Computed values

Q: What does vdW-DF-C09 give for the neutral point defect V_Zn (4-fold site) in orthorhombic Zn₂TiO₄ [Imma, #74] (28-atom supercell, elemental reference states) (remark: doubtful: it includes the strain energy of another functional's geometry)?
A: The formation energy is 5.86 eV.

Q: What does r²SCAN+SOC give for a neutral H interstitial in Ti2TaB6 [P-31m] (27-atom cell, from the pure elements)?
A: The formation energy is 2.07 eV.

Q: What does r2SCAN meta-GGA give for the neutral point defect Al_As (site 2 of 3) in tetragonal Al₇P₂As₅ [I4̄m2, #119] (70-atom supercell, elemental reference states)?
A: The formation energy is 4.24 eV.

Task: estimate the DFT-LDA result for a neutral W-on-Li antisite in LiNbWO6 [P-421m] (36-atom cell, from the pure elements) (remark: doubtful: it includes the strain energy of another functional's geometry).
Answer: formation energy 2.96 eV

Q: What does HSE06 hybrid DFT give for the neutral point defect V_Au (site 2 of 3) in monoclinic Au₈In [C2/m, #12] (supercell of 27 atoms, under indium-rich conditions) (remark: doubtful: it includes the strain energy of another functional's geometry)?
A: The formation energy is 0.24 eV.

Task: estimate the r2SCAN meta-GGA result for the neutral point defect V_Mg (site 2 of 2) in monoclinic MgZn₂O₃ [Pm, #6] (24-atom supercell, elemental reference states).
Answer: formation energy 8.54 eV

Task: estimate the AM05 result for the neutral point defect Sᵢ in triclinic Sn₃Ge₃STe₅ [P1, #1] (24-atom supercell, elemental reference states) (remark: doubtful: it includes the strain energy of another functional's geometry).
Answer: formation energy 0.88 eV

Task: estimate the mBEEF result for the neutral point defect Sb_Rh (11-fold site) in hexagonal SrRh₆SbAs₃ [P6̄m2, #187] (33-atom supercell, elemental reference states) (remark: doubtful: it includes the strain energy of another functional's geometry).
Answer: formation energy 2.55 eV

Q: What does r²SCAN+SOC give for the neutral point defect V_In in Heusler ZrAu₂In (32-atom supercell, elemental reference states) (remark: doubtful: it includes the strain energy of another functional's geometry)?
A: The formation energy is 0.76 eV.

Task: estimate the MACE-MPA-0 (machine-learned potential) result for the neutral point defect V_Ba in monoclinic Ba₂SrB₂O₆ [C2/m, #12] (33-atom supercell, elemental reference states).
Answer: formation energy 6.30 eV

Task: estimate the r2SCAN meta-GGA result for the neutral point defect In_Al (site 2 of 2) in trigonal Sc₃In₃Al₂N₈ [P3m1, #156] (32-atom supercell, elemental reference states).
Answer: formation energy 3.19 eV

Task: estimate the r2SCAN meta-GGA result for a neutral Ir-on-Zr antisite in Zr4MoIr3 [I4/mmm] (32-atom cell, from the pure elements).
Answer: formation energy 2.40 eV

Task: estimate the DFT-LDA result for a neutral As vacancy (site 1 of 5) in In4Ga2As5Sb [P1] (24-atom cell, from the pure elements).
Answer: formation energy 2.41 eV

Q: What does DFT (PBEsol) give for a neutral Ni vacancy (next to 3 Ir and 9 Ni) in IrNi5 [P-62m] (36-atom cell, Ir-rich)?
A: The formation energy is 1.74 eV.

Q: What does r2SCAN meta-GGA give for the neutral point defect V_O (site 4 of 4) in orthorhombic Ba₂In₂O₅ [Pmm2, #25] (36-atom supercell, elemental reference states)?
A: The formation energy is 2.90 eV.

Q: What does DFT (PBEsol) give for the neutral point defect V_Zn (site 3 of 4) in monoclinic CaMg₃Zn₈ [Cm, #8] (36-atom supercell, elemental reference states)?
A: The formation energy is 0.74 eV.

Q: What does r2SCAN meta-GGA give for the neutral point defect Nᵢ in monoclinic Nb₂MoCrN₄ [C2/m, #12] (32-atom supercell, elemental reference states)?
A: The formation energy is 2.60 eV.

Q: What does r²SCAN+rVV10 give for the neutral point defect V_Rh (next to 12 Rh) in cubic Rh₇In [Fm3̄m, #225] (supercell of 32 atoms, under indium-rich conditions)?
A: The formation energy is 2.55 eV.

Task: estimate the r2SCAN meta-GGA result for the neutral point defect V_Zn (site 2 of 2) in tetragonal Ag₁₂Zn₃Ga [P4/mmm, #123] (32-atom supercell, elemental reference states).
Answer: formation energy 0.63 eV

Task: estimate the HSE06 hybrid DFT result for the neutral point defect Mgᵢ in hexagonal MgYZn₄ [P6/mmm, #191] (36-atom supercell, elemental reference states) (remark: doubtful: it includes the strain energy of another functional's geometry).
Answer: formation energy 1.32 eV

Task: estimate the PET-OMat-S (machine-learned potential) result for the neutral point defect V_Te (site 1 of 2) in monoclinic Sc₆Te₃SeS₂ [C2/m, #12] (36-atom supercell, elemental reference states).
Answer: formation energy 3.12 eV

Task: estimate the DFT (PBEsol) result for the neutral point defect V_O (site 7 of 9) in trigonal La₅LuO₉ [P3m1, #156] (45-atom supercell, elemental reference states).
Answer: formation energy 6.51 eV

Q: What does rMS-RPBEl give for the neutral point defect V_Ca in tetragonal SrCaAg [I4mm, #107] (27-atom supercell, elemental reference states) (remark: doubtful: it includes the strain energy of another functional's geometry)?
A: The formation energy is 0.95 eV.

Q: What does TM give for the neutral point defect V_Ti in tetragonal Hf₂TiInN [P4/mmm, #123] (30-atom supercell, elemental reference states)?
A: The formation energy is 2.02 eV.